DFT results

Calculations on LiNdCl4 in I4_1/a with Boltzmann equation in r2SCAN+rVV10 yield a coherence fraction κ_C/(κ_P + κ_C) at 300 K from r2SCAN BTE calculations of 14.00 %, a κ_L,max/κ_L,min (r2SCAN+vdW, 300 K) of 1.24, a lowest directional κ_L at 300 K (r2SCAN+vdW) of 1.52 W m-1 K-1, a mean relative phonon linewidth at 300 K (dispersion-corrected r2SCAN) of 3.8 % and a direction-averaged lattice contribution to the thermal conductivity at 300 K from Boltzmann transport theory at the r2SCAN level of 1.64 W m-1 K-1.

Calculations on PSe2 in P21 with Boltzmann equation in r2SCAN+rVV10 yield a coherence fraction κ_C/(κ_P + κ_C) at 300 K from r2SCAN BTE calculations of 8.40 %, a lattice thermal conductivity anisotropy ratio κ_max/κ_min at 300 K (BTE, r2SCAN) of 1.83, a lattice contribution to the thermal conductivity along the least conducting axis at 300 K, calculated by solving the BTE with the r²SCAN functional of 0.67 W m-1 K-1, a ⟨Γ/ω⟩ (phonon BTE, r2SCAN, 300 K) of 1.54 % and a direction-averaged lattice contribution to the thermal conductivity at 300 K from Boltzmann transport theory at the r2SCAN level of 0.90 W m-1 K-1.